Calculated properties

crystal & symmetry & system & functional & E_surf [J m⁻²] \\
\hline
Mo₅N₆ & P6₃/mcm & (101̄3) surface & r²SCAN & 2.65 \\